ZnSeO3 (No. 62), Zn interstitial, in the growth that favours it most / r²SCAN with HSE06 band edges (remark: further charges may be stable) / formation energy with Fermi level at valence band top (charge +2): -0.67 eV
Ba3SrO4 (No. 65), Sr-site vanadium, in the growth that favours it most / r²SCAN with HSE06 band edges (remark: further charges may be stable) / formation energy with Fermi level in mid gap: -1.42 eV
In0.625Al0.3125Ga0.0625P/In0.3125Al0.6875As0.3125P0.6875 heterojunction, strained to GaAs (001) / HSE06 with spin–orbit coupling / electron barrier from the first layer into the second: -0.116 eV
Sr2YTaO6 (P21/c), Y vacancy / r²SCAN with HSE06 band edges / emission width at 300 K (electron capture at charge -2): 0.74 eV
MnPd3Al2 (No. 123) / r²SCAN with spin–orbit coupling / magnetic anisotropy constant: -0.23 MJ/m³ / magnetic anisotropy energy: -0.12 meV per magnetic atom
Pb5Zr4TiO15 (No. 8), electron carriers / r²SCAN with spin–orbit coupling / Seebeck coefficient at 300 K (doping 1e+18 per cm³): -498 μV/K / Seebeck coefficient at 300 K (doping 1e+19 per cm³): -305 μV/K / Seebeck coefficient at 300 K (doping 1e+20 per cm³): -143 μV/K / Seebeck coefficient at 300 K (doping 1e+21 per cm³): -47 μV/K
Sc4Co3Au (No. 123) / r²SCAN with spin–orbit coupling / magnetic anisotropy constant: -0.061 MJ/m³ / magnetic anisotropy energy: -0.017 meV per magnetic atom
CaAuBi (No. 186), 197Au Mössbauer parameters / r²SCAN+rVV10 / quadrupole splitting (Au): 0.57 mm/s / field gradient Vzz (Au): 5.41 ×10²¹ V/m² / field gradient's asymmetry (Au): 0.00
RuAuAl2 (No. 123) / r2SCAN / field gradient Vzz (Au): -21.7 ×10²¹ V/m² / field gradient's asymmetry (Au): 0.00
Sr3InRhO6 (No. 167) / GW (G0W0 from r²SCAN) / computed band gap: 3.51 eV
HfTiPdAu (No. 99), 197Au Mössbauer parameters / r2SCAN / quadrupole splitting (Au): -2.23 mm/s / field gradient Vzz (Au): -21.0 ×10²¹ V/m² / field gradient's asymmetry (Au): 0.00
FeAl2Si2 (No. 12) / r2SCAN / volume: 13.9 Å³ per atom